Mo3WS8 (space group Imm2), uniaxial [001] strain of +0.75% by GFN1-xTB (tight binding) => calculated Eg (direct) 1.471 eV